BaCdSe<sub>2</sub> [P6<sub>3</sub>/mmc] by MACE-MPA-0 (machine-learned potential) => elastic tensor component C<sub>44</sub> 13.08 GPa, Poisson's ratio ν<sub>H</sub> in the Hill approximation 0.397, isotropic aggregate V<sub>P</sub> 3.155 km/s, S-wave velocity of the polycrystalline material 1.304 km/s, Debye temperature Θ<sub>D</sub> from the average sound velocity 141.8 K
Ag<sub>2</sub>HgSiTe<sub>4</sub> [I-42m] by SevenNet-l3i5 (machine-learned potential) => elastic tensor component C<sub>44</sub> 16.33 GPa, Poisson's ratio ν<sub>H</sub> in the Hill approximation 0.348, isotropic aggregate V<sub>P</sub> 2.926 km/s, S-wave velocity of the polycrystalline material 1.413 km/s, Debye temperature Θ<sub>D</sub> from the average sound velocity 147.9 K
Zr<sub>2</sub>Zn<sub>2</sub>GaAl [P-6m2] by PET-OMAD-S (machine-learned potential) => elastic tensor component C<sub>44</sub> 88.48 GPa, Poisson's ratio ν<sub>H</sub> in the Hill approximation 0.218, isotropic aggregate V<sub>P</sub> 5.613 km/s, S-wave velocity of the polycrystalline material 3.371 km/s, Debye temperature Θ<sub>D</sub> from the average sound velocity 432.6 K
CaYPd<sub>4</sub>Mg<sub>2</sub> [P-6m2] by MACE-MPA-0 (machine-learned potential) => elastic tensor component C<sub>44</sub> 30.65 GPa, Poisson's ratio ν<sub>H</sub> in the Hill approximation 0.297, isotropic aggregate V<sub>P</sub> 3.991 km/s, S-wave velocity of the polycrystalline material 2.145 km/s, Debye temperature Θ<sub>D</sub> from the average sound velocity 261.2 K
LaCoIrGe2 [I-4m2] by PET-OMat-S (machine-learned potential) => elastic tensor component C<sub>44</sub> 77.25 GPa, Poisson's ratio ν<sub>H</sub> in the Hill approximation 0.263, isotropic aggregate V<sub>P</sub> 4.535 km/s, S-wave velocity of the polycrystalline material 2.572 km/s, Debye temperature Θ<sub>D</sub> from the average sound velocity 323.4 K
Ag<sub>2</sub>Rh<sub>3</sub>Zn [P4/mmm] by PET-OMat-S (machine-learned potential) => elastic tensor component C<sub>44</sub> 74.07 GPa, Poisson's ratio ν<sub>H</sub> in the Hill approximation 0.347, isotropic aggregate V<sub>P</sub> 4.461 km/s, S-wave velocity of the polycrystalline material 2.159 km/s, Debye temperature Θ<sub>D</sub> from the average sound velocity 291.5 K
Cd<sub>5</sub>OTe<sub>4</sub> [I-4m2] by PET-OMAD-S (machine-learned potential) => elastic tensor component C<sub>44</sub> 7.91 GPa, Poisson's ratio ν<sub>H</sub> in the Hill approximation 0.402, isotropic aggregate V<sub>P</sub> 3.156 km/s, S-wave velocity of the polycrystalline material 1.276 km/s, Debye temperature Θ<sub>D</sub> from the average sound velocity 139.5 K
Lu2Y2GaN5 [R-3m] by SevenNet-l3i5 (machine-learned potential) => elastic tensor component C<sub>44</sub> 91.57 GPa, Poisson's ratio ν<sub>H</sub> in the Hill approximation 0.295, isotropic aggregate V<sub>P</sub> 5.958 km/s, S-wave velocity of the polycrystalline material 3.212 km/s, Debye temperature Θ<sub>D</sub> from the average sound velocity 451.2 K
CdGa<sub>2</sub>GeAs<sub>4</sub> [I-42m] by DFT-PBEsol => elastic tensor component C<sub>44</sub> 45.65 GPa, Poisson's ratio ν<sub>H</sub> in the Hill approximation 0.269, isotropic aggregate V<sub>P</sub> 4.513 km/s, S-wave velocity of the polycrystalline material 2.538 km/s, Debye temperature Θ<sub>D</sub> from the average sound velocity 292.3 K
CsRbAg<sub>2</sub>Te<sub>2</sub> [P-3m1] by SevenNet-0+D3(BJ) (machine-learned potential) => elastic tensor component C<sub>44</sub> 8.99 GPa, Poisson's ratio ν<sub>H</sub> in the Hill approximation 0.281, isotropic aggregate V<sub>P</sub> 2.544 km/s, S-wave velocity of the polycrystalline material 1.403 km/s, Debye temperature Θ<sub>D</sub> from the average sound velocity 142.6 K
Ta2Nb3W [R-3m] by PET-OMat-S (machine-learned potential) => elastic tensor component C<sub>44</sub> 64.47 GPa, Poisson's ratio ν<sub>H</sub> in the Hill approximation 0.372, isotropic aggregate V<sub>P</sub> 4.733 km/s, S-wave velocity of the polycrystalline material 2.139 km/s, Debye temperature Θ<sub>D</sub> from the average sound velocity 271.0 K
ordered Hf<sub>0.5</sub>Ti<sub>0.5</sub>Fe<sub>2</sub> [F-43m] by DFT-PBEsol (remark: doubtful) => elastic tensor component C<sub>44</sub> 99.60 GPa, maximum local spin moment 1.700 μB, Poisson's ratio ν<sub>H</sub> in the Hill approximation 0.303, isotropic aggregate V<sub>P</sub> 5.520 km/s, S-wave velocity of the polycrystalline material 2.933 km/s, Debye temperature Θ<sub>D</sub> from the average sound velocity 415.9 K
Rb<sub>2</sub>AgBiCl<sub>6</sub> [Fm-3m] by DFT-PBEsol => elastic tensor component C<sub>44</sub> 6.31 GPa, Poisson's ratio ν<sub>H</sub> in the Hill approximation 0.364, isotropic aggregate V<sub>P</sub> 3.303 km/s, S-wave velocity of the polycrystalline material 1.528 km/s, Debye temperature Θ<sub>D</sub> from the average sound velocity 165.0 K
Al<sub>4</sub>C<sub>2</sub>SSe [I-4] by PET-OMAD-S (machine-learned potential) => elastic tensor component C<sub>44</sub> 89.47 GPa, Poisson's ratio ν<sub>H</sub> in the Hill approximation 0.257, isotropic aggregate V<sub>P</sub> 7.774 km/s, S-wave velocity of the polycrystalline material 4.445 km/s, Debye temperature Θ<sub>D</sub> from the average sound velocity 586.1 K
ZnCd5S2Te4 [P3m1] by PET-MAD-S 1.6 (machine-learned potential) => elastic tensor component C<sub>44</sub> 12.81 GPa, Poisson's ratio ν<sub>H</sub> in the Hill approximation 0.340, isotropic aggregate V<sub>P</sub> 3.484 km/s, S-wave velocity of the polycrystalline material 1.714 km/s, Debye temperature Θ<sub>D</sub> from the average sound velocity 183.2 K
HfPdZn<sub>2</sub> [F-43m] by DFT-PBEsol => elastic tensor component C<sub>44</sub> 61.52 GPa, Poisson's ratio ν<sub>H</sub> in the Hill approximation 0.411
Ta<sub>3</sub>Cu<sub>2</sub> [I4/mmm] by SevenNet-0 (machine-learned potential) => elastic tensor component C<sub>44</sub> 36.66 GPa, Poisson's ratio ν<sub>H</sub> in the Hill approximation 0.442, isotropic aggregate V<sub>P</sub> 4.088 km/s, S-wave velocity of the polycrystalline material 1.317 km/s, Debye temperature Θ<sub>D</sub> from the average sound velocity 177.2 K
BaMg<sub>4</sub>GeSi<sub>2</sub> [P4/mmm] by PET-OMat-S (machine-learned potential) => elastic tensor component C<sub>44</sub> 40.56 GPa, Poisson's ratio ν<sub>H</sub> in the Hill approximation 0.195, isotropic aggregate V<sub>P</sub> 5.515 km/s, S-wave velocity of the polycrystalline material 3.394 km/s, Debye temperature Θ<sub>D</sub> from the average sound velocity 390.1 K
AuSbO<sub>4</sub> [I-4] by DFT-PBEsol => elastic tensor component C<sub>44</sub> 16.11 GPa
LiTiPdIn [F-43m] by DFT-PBEsol => elastic tensor component C<sub>44</sub> 89.75 GPa, Poisson's ratio ν<sub>H</sub> in the Hill approximation 0.286, isotropic aggregate V<sub>P</sub> 5.154 km/s, S-wave velocity of the polycrystalline material 2.823 km/s, Debye temperature Θ<sub>D</sub> from the average sound velocity 375.8 K
ordered Sr<sub>0.5</sub>Ca<sub>1.5</sub>Zn [P4mm] by PET-OMat-S (machine-learned potential) => elastic tensor component C<sub>44</sub> 15.27 GPa, Poisson's ratio ν<sub>H</sub> in the Hill approximation 0.231, isotropic aggregate V<sub>P</sub> 3.745 km/s, S-wave velocity of the polycrystalline material 2.216 km/s, Debye temperature Θ<sub>D</sub> from the average sound velocity 229.7 K
Na<sub>2</sub>LaO<sub>6</sub>I [R-3] by MACE-MPA-0 (machine-learned potential) => elastic tensor component C<sub>44</sub> 52.62 GPa, Poisson's ratio ν<sub>H</sub> in the Hill approximation 0.248, isotropic aggregate V<sub>P</sub> 5.377 km/s, S-wave velocity of the polycrystalline material 3.114 km/s, Debye temperature Θ<sub>D</sub> from the average sound velocity 424.8 K
InGa<sub>5</sub>P<sub>3</sub>Bi<sub>3</sub> [P3m1] by PET-OMat-S (machine-learned potential) => elastic tensor component C<sub>44</sub> 19.53 GPa, Poisson's ratio ν<sub>H</sub> in the Hill approximation 0.321, isotropic aggregate V<sub>P</sub> 3.399 km/s, S-wave velocity of the polycrystalline material 1.744 km/s, Debye temperature Θ<sub>D</sub> from the average sound velocity 192.1 K
NaIrS<sub>2</sub> [P-3m1] by PET-MAD-S 1.6 (machine-learned potential) => elastic tensor component C<sub>44</sub> 37.42 GPa, Poisson's ratio ν<sub>H</sub> in the Hill approximation 0.255, isotropic aggregate V<sub>P</sub> 4.575 km/s, S-wave velocity of the polycrystalline material 2.625 km/s, Debye temperature Θ<sub>D</sub> from the average sound velocity 331.7 K
ordered HgSe<sub>0.8</sub>Te<sub>0.2</sub> [R3m] by PET-OMAD-S (machine-learned potential) => elastic tensor component C<sub>44</sub> 10.75 GPa, Poisson's ratio ν<sub>H</sub> in the Hill approximation 0.380, isotropic aggregate V<sub>P</sub> 2.805 km/s, S-wave velocity of the polycrystalline material 1.236 km/s, Debye temperature Θ<sub>D</sub> from the average sound velocity 133.8 K
Nb3W [Fm-3m] by DFT-PBEsol => elastic tensor component C<sub>44</sub> 32.18 GPa, isotropically averaged Drude plasma energy 8.734 eV, ρ<sub>0λ</sub> averaged over transport directions 4.829 10⁻¹⁶ Ω m², Poisson's ratio ν<sub>H</sub> in the Hill approximation 0.400, isotropic aggregate V<sub>P</sub> 4.929 km/s, S-wave velocity of the polycrystalline material 2.015 km/s
Cu<sub>8</sub>Ag [I4/mmm] by GFN1-xTB (tight binding) => elastic tensor component C<sub>44</sub> 25.88 GPa, Poisson's ratio ν<sub>H</sub> in the Hill approximation 0.381, isotropic aggregate V<sub>P</sub> 3.701 km/s, S-wave velocity of the polycrystalline material 1.625 km/s, Debye temperature Θ<sub>D</sub> from the average sound velocity 224.0 K
CsZnTlCl4 [I4mm] by DFT-PBEsol => elastic tensor component C<sub>44</sub> 0.21 GPa
TiPd<sub>3</sub>Zn<sub>2</sub> [P4/mmm] by MACE-MPA-0 (machine-learned potential) => elastic tensor component C<sub>44</sub> 71.61 GPa, Poisson's ratio ν<sub>H</sub> in the Hill approximation 0.331, isotropic aggregate V<sub>P</sub> 4.708 km/s, S-wave velocity of the polycrystalline material 2.367 km/s, Debye temperature Θ<sub>D</sub> from the average sound velocity 320.4 K
LaZn3Al [I4mm] by MACE-MPA-0 (machine-learned potential) => elastic tensor component C<sub>44</sub> 44.80 GPa, Poisson's ratio ν<sub>H</sub> in the Hill approximation 0.282, isotropic aggregate V<sub>P</sub> 4.368 km/s, S-wave velocity of the polycrystalline material 2.408 km/s, Debye temperature Θ<sub>D</sub> from the average sound velocity 292.8 K
CaAg2In [Fm-3m] by DFT-r2SCAN => elastic tensor component C<sub>44</sub> 27.01 GPa, Poisson's ratio ν<sub>H</sub> in the Hill approximation 0.359, isotropic aggregate V<sub>P</sub> 3.482 km/s, S-wave velocity of the polycrystalline material 1.632 km/s, Debye temperature Θ<sub>D</sub> from the average sound velocity 196.6 K
antiperovskite Co<sub>3</sub>CuN by HSE12 => elastic tensor component C<sub>44</sub> 86.85 GPa, maximum local spin moment 1.983 μB, Poisson's ratio ν<sub>H</sub> in the Hill approximation 0.285, isotropic aggregate V<sub>P</sub> 6.380 km/s, S-wave velocity of the polycrystalline material 3.499 km/s, Debye temperature Θ<sub>D</sub> from the average sound velocity 528.2 K